Calculated properties

Task: estimate the DFT (PBEsol) result for the band of the symmetric C-H stretch of CH3 bonded to O (2 modes per cell) at the reacting site after the step Si-H* + Si(nPr)(OMe)3 → Si-Si(nPr)(OMe)2* + MeOH on dimerized Si(100) slab (2×1 reconstruction, one terminal H per dimer atom) (in-plane cell area of 1.2 nm²) (remark: not checked against measurements; the product may have lower forms).
Answer: surface-normal component of the infrared intensity per cell 33 km/mol

Task: estimate the DFT (PBEsol) result for the band of the Si-O stretch of OH bonded to Si (mixed with the bend of OH bonded to Si; one mode per cell) at the reacting site after the step O-HfCl3* + H2O → O-HfCl2(OH)* + HCl (earlier: HfCl4 binds at O-H and loses Cl as HCl) on low-cristobalite SiO₂(101) (single-silanol coverage: 4.9 nm⁻²) (in-plane cell area of 1.6 nm²) (remark: not checked against measurements; the product may have lower forms; rough, from few k-points).
Answer: IR intensity per cell summed over both in-plane directions 40 km/mol